First-principles data

[HSE06 hybrid DFT] orthorhombic SrAuIn(010) (space group #62), film thickness 7.1 Å: work function φ = 3.08 eV
[r2SCAN meta-GGA] tetragonal Ti4Pt5Zn(110) (space group #123), film thickness 7.9 Å: work function φ = 4.31 eV
[DFT-LDA] rhombohedral GaGeSe (space group #166), ultrathin sheet, N = 2 layers: energy of cleavage = 0.16 J m⁻²
[HSE06 hybrid DFT] rhombohedral LaYO3 (space group #148): V/N = 15.9 Å^3/atom
[DFT (PBEsol)] hexagonal Pd5Al3 (space group #193), neutral interstitial Xe atom (Xe_i), Al-rich environment, 32 atoms per supercell: formation energy E_f = 6.25 eV
[DFT (PBEsol)] tetragonal RhPdCu6 (space group #123), neutral Cu vacancy (V_Cu) (next to 8 Cu and 4 Pd), 32-atom supercell: D(E) averaged from about 0.4 eV below to about 0.4 eV above EF = 0.709 states/eV per atom
[HSE06 hybrid DFT] tetragonal YZr2N3 (space group #139), C-for-N substitution (C_N) (next to 1 Y and 5 Zr), site fraction 1/15: substitution energy = 1.36 eV
[r2SCAN meta-GGA] monoclinic IrCo2(100) (space group #12), film thickness 8.9 Å: magnetic moment = 1.60 μB/atom
[PET-OMat-S (machine-learned potential)] tetragonal MnFe8Co3Ni4 (space group #99): shear modulus (VRH average) = 67.92 GPa, polycrystalline Young's modulus (Hill) = 174.2 GPa, elastic constant C11 = 263.4 GPa, elastic constant C12 = 16.12 GPa, elastic constant C13 = 110.8 GPa, elastic constant C33 = 204.6 GPa
[HSE06 hybrid DFT] monoclinic Sr2CaYMg8Pt4 (space group #8): calculated Eg = 0.00 eV
[DFT-LDA] NiAs-type NbS(10-10), film thickness 8.5 Å: work function φ = 4.55 eV
[DFT (PBEsol)] tetragonal ordered Mg0.4Cd0.6Te(100) (space group #119), film thickness 4.6 Å: valence band maximum below the vacuum level = 5.60 eV
[HISS] Zr2Co2Sn, film, in (100) orientation,, about 11 Å thick, orientation given in the ordered crystal's axes, with manganese in place of the outermost cobalt (remark: doubtful): work function φ = 3.99 eV
[optB86b-vdW] tetragonal YAu2Al4Si (space group #129), neutral Si-on-Au antisite defect (Si_Au) (5-fold site), relative to the pure elements, supercell of 32 atoms (remark: doubtful: it includes the strain energy of another functional's geometry): formation energy E_f = 2.20 eV
[WC] cubic KAt(001) (space group #225), film thickness 14.4 Å: calculated lowest direct bandgap = 3.101 eV
[HSE06 hybrid DFT] BeCdSSe (space group P3m1), (11-20) surface, 13.3 Å film: electron affinity = 3.24 eV
[DFT (PBEsol)] tetragonal ordered Hf0.5Zr0.5GeAs (space group #99), neutral Hf vacancy (V_Hf), relative to the pure elements, supercell of 24 atoms: formation energy E_f = 4.98 eV
[DFT (PBEsol)] tetragonal LuScV2O8 (space group #82): calculated Eg = 2.40 eV
[r2SCAN meta-GGA] tetragonal Sr2Mg5In3 (space group #115), neutral In-on-Mg antisite defect (In_Mg) (site 4 of 4), 30-atom supercell: D(E) averaged from about 0.4 eV below to about 0.4 eV above EF = 0.420 states/eV per atom
[r2SCAN meta-GGA] tetragonal Pt8Ge(100) (space group #139), film thickness 8.3 Å: work function φ = 5.13 eV
[r2SCAN meta-GGA] cubic TiMnFePt(110) (space group #216), film thickness 6.4 Å (remark: doubtful): D(E) averaged from about 0.2 eV below to about 0.2 eV above EF = 0.721 states/eV per atom, spin polarisation near the Fermi level = -41.09 %, highest spin magnetic moment among all atomic sites = 3.850 μ_B
[DFT (PBEsol)] tetragonal PtNi2Cu3Al6 (space group #99), neutral Al vacancy (V_Al) (site 1 of 6), relative to the pure elements, supercell of 48 atoms: formation energy E_f = 1.88 eV
[r2SCAN meta-GGA] Au4In2SnSb (space group I4/mmm), Ga substituting for Sn, 1 in 4 (remark: doubtful): substitution energy = -0.06 eV
[DFT (PBEsol)] MgCrF6 (space group P312), (11-20) surface, 12.0 Å film: magnetic moment = 0.25 μB/atom
[HSE06 hybrid DFT] rhombohedral BaIr(11-20) (space group #166), film thickness 8.7 Å (remark: doubtful: it includes the strain energy of another functional's geometry): specific surface energy = 0.66 J m⁻²
[DFT (PBEsol)] ramsdellite TiO2 (space group Pnma), (100) surface, 4.7 Å film: electron affinity = 4.76 eV [expt.: TiO2 (phase not stated): electron affinity = 4 eV]
[r2SCAN+SOC] orthorhombic CaRhBi(100) (space group #62), film thickness 3.6 Å (remark: doubtful: it includes the strain energy of another functional's geometry): specific surface energy = 0.72 J m⁻²
[DFT (PBEsol)] AuCu3-type YbTl3(111), film thickness 5.4 Å: specific surface energy = 0.51 J m⁻²
[PET-OMat-S (machine-learned potential)] hexagonal Sc2PBi(11-20) (space group #194), film thickness 9.4 Å: specific surface energy = 1.04 J m⁻²
[r2SCAN meta-GGA] tetragonal Ba2RhPdGa(100) (space group #129), film thickness 8.9 Å: work function φ = 2.61 eV
[r2SCAN meta-GGA] monoclinic Zr2Ti5NiSi8 (space group #6), neutral Si vacancy (V_Si) (site 3 of 8), relative to the pure elements, supercell of 32 atoms: formation energy E_f = 1.62 eV
[r2SCAN meta-GGA] Ta4CoP (space group P4/mcc), C substituting for P, 1 in 4: a = 6.049 angstrom, unit-cell edge length c = 4.968 angstrom, mean distance between the dopant and its 10 nearest neighbours = 2.531 angstrom, volume change per atom = -1.945 %